Q: What does r2SCAN+rVV10 give for the reaction [C4H9S]* + MoO2Cl2 → Cl* + [C4H9S]MoO2Cl at a full inhibitor layer of butanethiol (bound by BuSH → C4H9S* + ½ H2; 5.4 per nm²) on Pt(111) (clean surface) (slab cell with a surface area of 1.67 nm²) (remark: not checked against measurements; from a constrained structure, not a true saddle; the top may be a constrained point on the way into the layer)?
A: The transition-state energy relative to the separated reactants is 0.99 eV.